rhombohedral Sc$_2$N in R-3m; hybrid DFT (HSE06) (remark: without LO-TO splitting); highest-frequency Γ mode without LO–TO splitting 480 cm-1
Zr4MoPd in P4/mmm; r2SCAN+SOC (remark: doubtful: it includes the strain energy of another functional's geometry); enthalpy of formation -0.22 eV/atom
rhombohedral Hf$_3$Al$_2$B$_4$ in R32; DFT (r2SCAN); enthalpy of formation -0.56 eV/atom
PdHgF6 in R-3; DFT (r2SCAN); computed bandgap energy 2.06 eV
monoclinic Mg$_2$Sn$_3$PbAs$_4$ in Pm; AM05 (remark: doubtful: it includes the strain energy of another functional's geometry); enthalpy of mixing ΔH$_{mix}$ from the R-3m end members MgSn$_2$As$_2$ and MgPb$_2$As$_2$ 4.743 meV/atom
monoclinic CoInSi in P2$_1$/m, +3% biaxial strain in the (010) plane, other dimensions held; DFT-PBEsol; DOS within ~0.2 eV of E$_F$ 0.560 states/eV per atom; E$_{strained}$ − E$_{unstrained}$ 24.17 meV/atom; mean in-plane stress σ$_∥$ (positive = tensile) 7.761 GPa
cubic KSrP in F-43m; DFT (r2SCAN); effective mass of electrons 0.25 m_e
tetragonal Cd$_2$Zn$_3$Te$_5$ in I-4m2; MACE-MPA-0 (machine-learned potential); enthalpy of formation -0.48 eV/atom
tetragonal palladium monosilicide (PdSi) in P4/nmm; hybrid DFT (HSE06); enthalpy of formation -0.61 eV/atom; vs observed: PdSi (Pnma): formation enthalpy = -57.7 kJ/mol (298 K)
hexagonal CuAl$_2$Si in P6$_3$/mmc; DFT (r2SCAN); volume per atom 15.2 Å^3/atom
trigonal RuCu$_2$Al$_2$ in P3m1; DFT (LDA); volume per atom 13.9 Å^3/atom
orthorhombic TaNbMn in Imma; DFT-PBEsol; polycrystalline P-wave velocity 5.073 km/s; transverse acoustic velocity v$_T$ in polycrystalline form 2.369 km/s; θ$_D$ from elastic constants 318.4 K